Simulation summary

[r2SCAN] hexagonal molybdenum triselenide (P6_322, No. 182) (remark: doubtful: the cell's symmetry or starting geometry may have kept it from a lower structure): ρ = 5.919 g/cm^3, average distance from each atom to its closest neighbor = 2.479 Å, a = 6.299 Å, c = 5.435 Å, mean first-shell distance ⟨R⟩ for the Se site = 2.479 Å
[r2SCAN+D3(BJ)] tetragonal Ba1 Bi1 F1 Sr1 (P4/nmm, No. 129) (remark: doubtful): low-frequency dielectric constant = 17.3
[HSE06] LiHg2BSe4 (I-4), +3% biaxial strain in the (001) plane: computed smallest direct gap = 1.344 eV, energy difference ΔE with respect to the unstrained lattice = 8.587 meV/atom, avg. in-plane stress (+ = tension) = 1.921 GPa
[LDA] trigonal F2 O6 Sb2 Ti1 (P-3, No. 147) (remark: without LO-TO splitting): highest phonon wavenumber at q = 0 (without LO–TO splitting) = 797 cm-1